Calculated properties

Compound, Space group, Functional, Result
V3Fe4Ga, R-3m, r²SCAN, states at the Fermi level per eV per atom of its element (V 3d) 0.74; states at the Fermi level per eV per atom of its element (Fe 3d) 0.94; states at the Fermi level per eV per atom of its element (Ga 4s) 0.015; states at the Fermi level per eV per atom of its element (Ga 4p) 0.22
YbAg, Pm-3m, r²SCAN, states at the Fermi level per eV per atom of its element (Yb 5d) 0.78; states at the Fermi level per eV per atom of its element (Yb 4f) 0.90; states at the Fermi level per eV per atom of its element (Ag 4d) 0.044
BaYAg10, Pmmm, r²SCAN, states at the Fermi level per eV per atom of its element (Ba 5d) 0.80; states at the Fermi level per eV per atom of its element (Y 4d) 1.48; states at the Fermi level per eV per atom of its element (Ag 4d) 0.059
Yb2CuGe6, Amm2, r²SCAN, states at the Fermi level per eV per atom of its element (Yb 5d) 0.38; states at the Fermi level per eV per atom of its element (Yb 4f) 1.21; states at the Fermi level per eV per atom of its element (Cu 3d) 0.086; states at the Fermi level per eV per atom of its element (Ge 4s) 0.032; states at the Fermi level per eV per atom of its element (Ge 4p) 0.27
SrIr3Si2, Imma, r²SCAN, states at the Fermi level per eV per atom of its element (Sr 4d) 0.15; states at the Fermi level per eV per atom of its element (Ir 5d) 0.32; states at the Fermi level per eV per atom of its element (Si 3p) 0.18
Ba4LaZr3O12, Im-3m, r²SCAN, states at the Fermi level per eV per atom of its element (Ba 5d) 0.011; states at the Fermi level per eV per atom of its element (La 5d) 0.015; states at the Fermi level per eV per atom of its element (La 4f) 0.055; states at the Fermi level per eV per atom of its element (Zr 4d) 0.006; states at the Fermi level per eV per atom of its element (O 2p) 0.34
Pd4CuGaAs, P4/mmm, r²SCAN, states at the Fermi level per eV per atom of its element (Pd 4d) 0.27; states at the Fermi level per eV per atom of its element (Cu 3d) 0.11; states at the Fermi level per eV per atom of its element (Ga 4s) 0.049; states at the Fermi level per eV per atom of its element (Ga 4p) 0.52; states at the Fermi level per eV per atom of its element (As 4s) 0.079; states at the Fermi level per eV per atom of its element (As 4p) 0.49
Hf6C, P-31m, r²SCAN, states at the Fermi level per eV per atom of its element (Hf 5d) 0.52; states at the Fermi level per eV per atom of its element (C 2p) 0.067